Calculations on the (010) surface plane of orthorhombic HfSiO₄ (#65) (thickness t = 9.8 Å) with PBE yield an IP of 6.76 eV. With PBE, we obtain for a neutral magnesium vacancy (V(Mg)) in cubic ordered LaMg₀.₇₅Zn₀.₂₅ (#229) (32-atom supercell) a mean density of states in a window of roughly ±0.4 eV centred on EF of 1.090 states/eV per atom. Calculations on the (10-10) surface of NiAs-type NiBi (P63/mmc) (7.1 Å film) with LDA yield a mean density of states in a window of roughly ±0.2 eV centred on EF of 0.944 states/eV per atom. Calculations on orthorhombic MnLaSi₂ (#63) with LDA (remark: doubtful: it includes the strain energy of another functional's geometry) yield a formation energy per atom of -0.61 eV/atom. With PBEsol, we obtain for substitutional niobium on the tantalum site (Nb(Ta)) in hexagonal PbTaS₂ (#194) (25% Nb doping) (remark: doubtful: differences from other cells or methods may come from unequal k-meshes, smearings or other settings) a mean density of states in a window of roughly ±0.4 eV centred on EF of 0.331 states/eV per atom. With PBEsol, we obtain for Pd2SiGe (Pmc21) a mass per unit volume of 8.573 g/cm^3, a mean nearest-neighbour distance of 2.451 angstrom, an a of 3.517 angstrom, a cell length b of 6.146 angstrom, a unit-cell parameter c of 5.620 angstrom and an average bond length from Si to its 8 closest atoms of 2.610 angstrom. With PBE, we obtain for a neutral C vacancy in Sc2CSe (R3m) (28-atom cell, from the pure elements) a formation energy E_f of 0.52 eV. Calculations on monoclinic Zr₂HfSi₃O₁₂ (#3) with r²SCAN (remark: doubtful) yield a conduction-band effective mass of 0.66 m₀.